DFT results

Sn3ZnO4 in #221 | MACE-MPA-0 (machine-learned potential) | VRH shear modulus G 6.78 GPa | modulus of elasticity (Hill average) 19.88 GPa | C11 120.9 GPa | C12 88.42 GPa | C44 3.42 GPa | largest normal-mode wavenumber at the simulation cell's Brillouin-zone center 125.0 1/cm
PbGeSi4C4Sn2 in Cm | PET-OMAD-S (machine-learned potential) | VRH shear modulus G 29.27 GPa | modulus of elasticity (Hill average) 74.97 GPa | largest normal-mode wavenumber at the simulation cell's Brillouin-zone center 821.2 1/cm | Poisson's ratio (Voigt–Reuss–Hill average) 0.281 | longitudinal wave velocity of the polycrystalline aggregate 4.162 km s⁻¹ | transverse elastic wave velocity in the polycrystal 2.299 km s⁻¹
B2PN in P-4m2 | GFN1-xTB (tight binding) | VRH shear modulus G 190.8 GPa | modulus of elasticity (Hill average) 450.6 GPa | C11 512.4 GPa | C12 48.33 GPa
Pt2Ni2GeSi in #156 | SevenNet-l3i5 (machine-learned potential) | VRH shear modulus G 34.83 GPa | modulus of elasticity (Hill average) 97.36 GPa | C11 254.5 GPa | C12 177.4 GPa | C13 132.1 GPa | C33 148.9 GPa
MgMn6AlGa2As3 in P-6m2 | PET-OMat-S (machine-learned potential) | VRH shear modulus G 70.25 GPa | modulus of elasticity (Hill average) 175.2 GPa | C11 244.0 GPa | C12 84.85 GPa | C13 41.00 GPa | C33 225.1 GPa
Sb2ScFeO6 in #160 | SevenNet-0 (machine-learned potential) (remark: not the ground state) | VRH shear modulus G 24.16 GPa | modulus of elasticity (Hill average) 64.86 GPa | largest normal-mode wavenumber at the simulation cell's Brillouin-zone center 673.7 1/cm | Poisson's ratio (Voigt–Reuss–Hill average) 0.342 | longitudinal wave velocity of the polycrystalline aggregate 4.476 km s⁻¹ | transverse elastic wave velocity in the polycrystal 2.191 km s⁻¹
Pb6S5Se in C2/m | PET-OMat-S (machine-learned potential) | VRH shear modulus G 25.31 GPa | modulus of elasticity (Hill average) 64.73 GPa
K4CdP2 in #166 | PET-OMat-S (machine-learned potential) | VRH shear modulus G 7.84 GPa | modulus of elasticity (Hill average) 20.21 GPa | C11 27.91 GPa | C12 8.80 GPa | C13 8.64 GPa | C33 36.68 GPa
W2Mo5 in #12 | SevenNet-l3i5 (machine-learned potential) | VRH shear modulus G 55.15 GPa | modulus of elasticity (Hill average) 155.3 GPa | Poisson's ratio (Voigt–Reuss–Hill average) 0.408 | longitudinal wave velocity of the polycrystalline aggregate 5.322 km s⁻¹ | transverse elastic wave velocity in the polycrystal 2.097 km s⁻¹ | Debye temperature (elastic) 280.6 K
Al3Co in #221 | EAM (force field) | VRH shear modulus G 45.98 GPa | modulus of elasticity (Hill average) 119.8 GPa | largest normal-mode wavenumber at the simulation cell's Brillouin-zone center 309.2 1/cm | alloy formation energy referenced to the Fm-3m phases of aluminum and cobalt -13.18 meV per atom | Poisson's ratio (Voigt–Reuss–Hill average) 0.303 | longitudinal wave velocity of the polycrystalline aggregate 6.522 km s⁻¹
Al7InP2As2Sb4 in Cm | PET-OMat-S+D3(BJ) (machine-learned potential) | VRH shear modulus G 31.99 GPa | modulus of elasticity (Hill average) 82.11 GPa | largest normal-mode wavenumber at the simulation cell's Brillouin-zone center 403.8 1/cm | formation energy referenced to the Pm phases of In4PAsSb2 and Al4PAsSb2 11.32 meV per atom
Pb2Cd2SSe3 in #6 | MACE-MPA-0 (machine-learned potential) | VRH shear modulus G 16.96 GPa | modulus of elasticity (Hill average) 45.21 GPa | Poisson's ratio (Voigt–Reuss–Hill average) 0.333
Ti5NiBPbSi in #6 | MACE-MPA-0 (machine-learned potential) | VRH shear modulus G 68.31 GPa | modulus of elasticity (Hill average) 175.2 GPa | largest normal-mode wavenumber at the simulation cell's Brillouin-zone center 468.6 1/cm | formation energy referenced to the Amm2 phases of Ti5NiBSi2 and Ti5NiBPb2 10.99 meV per atom | Poisson's ratio (Voigt–Reuss–Hill average) 0.283 | longitudinal wave velocity of the polycrystalline aggregate 5.847 km s⁻¹
RuNiSnSi in #31 | SevenNet-l3i5 (machine-learned potential) | VRH shear modulus G 38.11 GPa | modulus of elasticity (Hill average) 105.3 GPa | largest normal-mode wavenumber at the simulation cell's Brillouin-zone center 380.6 1/cm
Ga4Te3SSe2 in #1 | MACE-MPA-0 (machine-learned potential) | VRH shear modulus G 17.10 GPa | modulus of elasticity (Hill average) 42.25 GPa | largest normal-mode wavenumber at the simulation cell's Brillouin-zone center 283.5 1/cm | formation energy referenced to the Cc phases of Ga2S2Se and Ga2Te2Se 15.91 meV per atom | Poisson's ratio (Voigt–Reuss–Hill average) 0.235 | longitudinal wave velocity of the polycrystalline aggregate 3.204 km s⁻¹
Hg3Zn3STe5 in #156 | LDA | VRH shear modulus G 18.84 GPa | modulus of elasticity (Hill average) 50.42 GPa | C11 76.55 GPa | C12 41.33 GPa | C13 33.62 GPa
rock salt ScN in #225 | GGA-PBE | VRH shear modulus G 155.3 GPa | modulus of elasticity (Hill average) 369.6 GPa | C11 385.2 GPa | C12 105.6 GPa | C44 166.5 GPa | Poisson's ratio (Voigt–Reuss–Hill average) 0.190
Al4AsPSb2 in #8 | MACE-MPA-0 (machine-learned potential) | VRH shear modulus G 30.25 GPa | modulus of elasticity (Hill average) 78.64 GPa | largest normal-mode wavenumber at the simulation cell's Brillouin-zone center 377.8 1/cm | formation energy referenced to the Cm phases of Al2AsSb and Al2PSb 2.173 meV per atom
PdNiSi2 in #31 | SevenNet-l3i5 (machine-learned potential) | VRH shear modulus G 36.03 GPa | modulus of elasticity (Hill average) 100.4 GPa
CoNi2Al2 in #44 | SevenNet-0 (machine-learned potential) (remark: doubtful: it relaxed to a cell whose proportions differ from the given one's by over 8%) | VRH shear modulus G 57.91 GPa | modulus of elasticity (Hill average) 156.8 GPa
ordered AlAs0.25Sb0.75 in #160 | PET-OMAD-S (machine-learned potential) | VRH shear modulus G 29.07 GPa | modulus of elasticity (Hill average) 73.92 GPa | C11 97.41 GPa | C12 33.80 GPa | C13 29.26 GPa | C33 105.8 GPa
ordered InAs0.25P0.75 in #215 | GGA-PBEsol | VRH shear modulus G 30.75 GPa | modulus of elasticity (Hill average) 79.45 GPa | C11 90.27 GPa | C12 50.38 GPa | C44 41.10 GPa | Poisson's ratio (Voigt–Reuss–Hill average) 0.292
Fe3NiAsP in #31 | MACE-MPA-0 (machine-learned potential) | VRH shear modulus G 48.67 GPa | modulus of elasticity (Hill average) 131.0 GPa | largest normal-mode wavenumber at the simulation cell's Brillouin-zone center 336.7 1/cm | formation energy referenced to the Pmn21 phases of Fe3NiP2 and Fe3NiAs2 -13.84 meV per atom | Poisson's ratio (Voigt–Reuss–Hill average) 0.345 | longitudinal wave velocity of the polycrystalline aggregate 5.136 km s⁻¹
ordered In0.8Ga0.2P in #160 | PET-OMat-S (machine-learned potential) | VRH shear modulus G 33.05 GPa | modulus of elasticity (Hill average) 83.80 GPa | C11 109.0 GPa | C12 38.15 GPa | C13 31.00 GPa | C33 123.7 GPa
ilmenite-type ZnSiO3 in R-3 | SevenNet-0 (machine-learned potential) | VRH shear modulus G 52.77 GPa | modulus of elasticity (Hill average) 144.2 GPa | C11 388.4 GPa | C12 159.6 GPa | C13 81.53 GPa | C33 258.9 GPa
rock salt BaS | PET-OMat-S (machine-learned potential) | VRH shear modulus G 24.15 GPa | modulus of elasticity (Hill average) 60.67 GPa | C11 89.73 GPa | C12 17.39 GPa | C44 18.32 GPa | Poisson's ratio (Voigt–Reuss–Hill average) 0.256
Zr3Ru3V2Si in #174 | PET-MAD-S 1.6 (machine-learned potential) | VRH shear modulus G 45.98 GPa | modulus of elasticity (Hill average) 126.4 GPa | largest normal-mode wavenumber at the simulation cell's Brillouin-zone center 366.6 1/cm
Hf8BN3O4 in #166 | MACE-MPA-0 (machine-learned potential) | VRH shear modulus G 89.33 GPa | modulus of elasticity (Hill average) 235.3 GPa | C11 336.4 GPa | C12 156.5 GPa | C13 155.5 GPa | C33 321.5 GPa
Sn3STe2 in #164 | GGA-PBEsol (remark: doubtful) | VRH shear modulus G 30.23 GPa | modulus of elasticity (Hill average) 75.70 GPa | C11 90.34 GPa | C12 26.61 GPa | C13 38.54 GPa | C33 70.28 GPa
ordered K2Se0.75S0.25 in #221 | r²SCAN | VRH shear modulus G 8.92 GPa | modulus of elasticity (Hill average) 23.04 GPa | formation energy referenced to the Fm-3m phases of K2Se and K2S 2.224 meV per atom | Poisson's ratio (Voigt–Reuss–Hill average) 0.291 | longitudinal wave velocity of the polycrystalline aggregate 3.717 km s⁻¹ | transverse elastic wave velocity in the polycrystal 2.019 km s⁻¹
Ca4CdO5 in #71 | MACE-MPA-0 (machine-learned potential) | VRH shear modulus G 66.21 GPa | modulus of elasticity (Hill average) 164.5 GPa | largest normal-mode wavenumber at the simulation cell's Brillouin-zone center 481.5 1/cm | Poisson's ratio (Voigt–Reuss–Hill average) 0.242 | longitudinal wave velocity of the polycrystalline aggregate 6.813 km s⁻¹ | transverse elastic wave velocity in the polycrystal 3.975 km s⁻¹
Be2Zn3SeSTe3 in #6 | PET-MAD-S 1.6 (machine-learned potential) | VRH shear modulus G 29.18 GPa | modulus of elasticity (Hill average) 74.62 GPa | largest normal-mode wavenumber at the simulation cell's Brillouin-zone center 576.9 1/cm | formation energy referenced to the Cm phases of Be2Zn3Se2Te3 and Be2Zn3S2Te3 0.915 meV per atom | Poisson's ratio (Voigt–Reuss–Hill average) 0.279 | longitudinal wave velocity of the polycrystalline aggregate 4.333 km s⁻¹